Calculated properties

Task: estimate the r2SCAN meta-GGA result for an O atom (bonded to 2 Ga and 1 Zn; 3.00 Å from the defect) at interstitial H (charge +1; as a hydroxyl; nearest metals Ga at 2.4 Å, Ga at 2.4 Å, Zn at 2.5 Å, Zn at 2.6 Å and Zn at 2.9 Å) in amorphous Ga-Zn oxide (Ga:Zn = 1:1) (remark: not checked against measurements; a learned potential made the glass; without the cell's charged background, about 0.2 eV higher per unit of positive charge; with the core hole its sign may differ).
Answer: ΔE_B(O 1s, initial state) with respect to the pristine-film O average -0.11 eV and initial-state O 1s core-level shift (CLS) from the same atom's binding energy in the pristine structure 0.36 eV

Q: What does BEEF-vdW on rescaled rev-vdW-DF2 geometries give for substitutional B on a top-layer site of the ferromagnetic Ni(111) surface (remark: the same calculation in rev-vdW-DF2 missed its lab check on pure metals)?
A: The E_f(B_Ni) vs. BH3(g) − 3/2 H2(g) and FM solid Ni is -0.50 eV and the seg. energy (ref. like site at depth 4.0 Å, negative favors this site) is -0.44 eV.

Q: What does r2SCAN meta-GGA give for bromine interstitial migration in cubic calcium difluoride (path: the lowest for long-range travel within one plane, charge -1) (remark: not checked against measurements)?
A: The lowest principal value of the migration dipole tensor, P_saddle − ⟨P_ground⟩ with the ground state averaged over its orientations (positive when it dilates the lattice) is -7.4 eV, the intermediate principal component of the activation elastic dipole, saddle point minus orientation-averaged ground state (positive if it expands the crystal) is -6.9 eV and the largest principal value of the saddle-point elastic dipole tensor relative to the orientationally averaged ground-state dipole tensor (positive for lattice expansion) is 4.0 eV.

Q: What does TASK on r2SCAN+rVV10 geometries give for a shorted capacitor of polar (Pca21) Hf0.5Zr0.5O2 (111) between Pt(111) electrodes (6 cation planes thick, ordered alloy, fcc Pt strained to fit the film, abrupt single-domain model, polarization counted from cubic fluorite, with 1/2 H added for each outermost cation at its top interface, polarized away from the top interface) (remark: not checked against measurements)?
A: The E_⊥ in the film (normal to the film plane, negative if opposing P) is 1.9 MV/cm.